Compound & Symmetry & Method & Colour CIELAB (L*) & Colour CIELAB (a*) & Colour CIELAB (b*) & Colour CIELAB (C*) \\
\hline
RhPd2Bi & P4/mmm & DFT (r2SCAN) & 83 & 1 & -2 & 3 \\
ScRuSn & I4/mmm & DFT (r2SCAN) & 78 & -6 & 2 & 6 \\
Mn₂FeSi & I4/mmm & DFT (r2SCAN) & 77 & 0.00 & 0.00 & 0.00 \\
MgCo₆Ge₆ & Immm & DFT (r2SCAN) & 72 & -1 & 1 & 1 \\
Rh₃Be₅ & Cmmm & DFT (r2SCAN) & 78 & 2 & 2 & 3 \\
Mg₃HfNi₈ & R3m & DFT (r2SCAN) & 82 & 0.00 & 8 & 8 \\
La₂NiAg₃ & Pmm2 & DFT (r2SCAN) & 78 & 1 & -2 & 2 \\
Y₂ZnAl₃ & Fmmm & DFT (r2SCAN) & 73 & 2 & -4 & 5 \\
Sc5Se2 & C2/c & DFT (r2SCAN) & 72 & -1 & 9 & 9 \\
MgGa6Al5 & C2/m & DFT (r2SCAN) & 97 & 0.00 & 0.00 & 0.00 \\
Ba₃CaAu & Pm3̄m & DFT (r2SCAN) & 85 & -1 & 14 & 14 \\
AgAuSn2 & R3m & DFT (r2SCAN) & 90 & 1 & 6 & 6 \\
SrCa₂MgAu₄ & R3̄m & DFT (r2SCAN) & 82 & 2 & 8 & 8 \\
Zr₁₀Ga₃Bi₃ & P6̄2m & DFT (r2SCAN) & 78 & -4 & 7 & 8 \\
Ta₂IrS₆ & C2/m & r²SCAN+rVV10 & 62 & 1 & -7 & 7 \\
Sm5Si3C & P63/mcm & DFT (r2SCAN) & 73 & -1 & 2 & 3 \\
Pd₆CuAl₂ & P4₂/mnm & DFT (r2SCAN) & 82 & -1 & 4 & 4 \\
Y₆Si₂TeS₃ & C2/m & DFT (r2SCAN) & 63 & 2 & 1 & 2 \\
Sr₂Pd₆As₅ & I4/mmm & DFT (r2SCAN) & 75 & 3 & 11 & 11 \\
Hf2SiP3 & P-4m2 & DFT (r2SCAN) & 74 & -2 & -1 & 2 \\
MnIrPd₆ & Fm3̄m & DFT (r2SCAN) & 84 & 2 & 6 & 6 \\
Sr₂PtZn & P2₁/m & DFT (r2SCAN) & 76 & -6 & 10 & 11 \\
La2Pt4Ge3Si & P-4m2 & DFT (r2SCAN) & 72 & 7 & 3 & 7 \\
MgMo4Rh5 & P4/mmm & DFT (r2SCAN) & 85 & 0.00 & 1 & 1 \\
Ca₂Cu₃Ga₆ & P6̄2m & DFT (r2SCAN) & 82 & 0.00 & 5 & 5 \\
HfNbSnB & P3̄m1 & DFT (r2SCAN) & 75 & 1 & -2 & 2 \\
La₃TeO₇ & Cmcm & DFT (r2SCAN) & 45 & 0.00 & -7 & 7 \\
RuPdZnGa & Pmmm & DFT (r2SCAN) & 76 & 3 & 0.00 & 3 \\
Ni₄ZnB & Immm & DFT (r2SCAN) & 82 & 0.00 & 10 & 10 \\
Eu2VO4 & C2/m & r²SCAN+U & 39 & -3 & -10 & 10 \\
La₂PtZn₄Ga₃ & P4̄m2 & DFT (r2SCAN) & 81 & -1 & 6 & 6 \\
Ti₄C & R3̄m & DFT (r2SCAN) & 73 & 1 & 0.00 & 1 \\